{"formula": "AgMgZn4", "sg": "P-6", "xc": "DFT-PBEsol", "remark": "doubtful: the cell and its end members may not have kept one structure", "excess enthalpy over a mechanical mixture of P-62m AgZn₅ and P-62m AgMg₅ [meV/atom]": -26.94}